DFT results

NiHf3O (Cmcm), temperature: 300 by PET-OMAD, anharmonic (SCPH), static frequency at 300 K, on a structure that the potential relaxed and DFT didn't -> static frequency of the lowest Γ-point optical phonon at room temperature from SCPH with a machine-learned potential 66 1/cm
Sn2Bi2TlPTe4 (Cm), temperature: 300 by PET-OMat, anharmonic (SCPH), static frequency at 300 K, on a structure that the potential relaxed and DFT didn't -> static frequency of the lowest Γ-point optical phonon at room temperature from SCPH with a machine-learned potential 17 1/cm
BeTi3B5 (Amm2), temperature: 300 by PET-OMAD, anharmonic (SCPH), static frequency at 300 K, on a structure that the potential relaxed and DFT didn't -> static frequency of the lowest Γ-point optical phonon at room temperature from SCPH with a machine-learned potential 249 1/cm
CdZn(CN2)2 (I212121), temperature: 300 by PET-OMAD, anharmonic (SCPH), static frequency at 300 K, on a structure that the potential relaxed and DFT didn't -> static frequency of the lowest Γ-point optical phonon at room temperature from SCPH with a machine-learned potential 39 1/cm
VFeO4 (F-43m), temperature: 300 by PET-OMat, anharmonic (SCPH), static frequency at 300 K, on a structure that the potential relaxed and DFT didn't -> static frequency of the lowest Γ-point optical phonon at room temperature from SCPH with a machine-learned potential 48 1/cm